Computed values

With r²SCAN+rVV10, we obtain for the (001) facet of K$_2$PtTe$_2$ (space group Immm) (terminated by K over PtTe$_2$) an outward relaxation of surface K atoms relative to the slab center of -0.32 Å.

With DFT (r2SCAN), we obtain for the (001) facet of Ca$_3$Ti$_2$O$_7$ (space group I4/mmm) (terminated by O over Ca) an outward relaxation of surface O atoms relative to the slab center of -0.01 Å.